DFT results

Within r2SCAN+U, Mg4O9W2 (#15) is found to have a hole mass (at 15° from c) of 2.7 m_e, a hole mass (at 15° from the normal to the bc plane) of 5.8 m_e and a hole mass (along b) of 24 m_e.
BaTi2O5 (C2/m) was studied in DFT (r2SCAN), where its hole mass (along b) equals 1.9 m_e and its hole mass (along c) equals 6.2 m_e.
BaAg2PdF6 (C2/m) was studied in DFT (r2SCAN), where its hole mass (along b) equals 1.9 m_e and its hole mass (along c) equals 31 m_e.
IK2ORb (#123) was studied in r2SCAN+rVV10, where its hole mass (in the ab plane) equals 8.3 m_e and its hole mass (along c) equals 0.52 m_e.
ClFV (#12) was studied in r2SCAN+U+rVV10, where its hole mass (along b) equals 6.2 m_e and its hole mass (at 2° from a) equals 15 m_e.
Within r2SCAN+rVV10, Cl5Pd (#2) is found to have a hole mass (at 13° from a) of 0.83 m_e, a hole mass (at 15° from c) of 4.3 m_e and a hole mass (at 5° from the normal to the ac plane) of 8.3 m_e.
BrClHLi (#8) was studied in r2SCAN+rVV10, where its hole mass (at 6° from a) equals 0.98 m_e, its hole mass (along b) equals 2.4 m_e and its hole mass (at 6° from the normal to the ab plane) equals 8.2 m_e.
F7Rb3Ta (#8) was studied in DFT (r2SCAN), where its hole mass (at 15° from c) equals 22 m_e and its hole mass (along b) equals 36 m_e.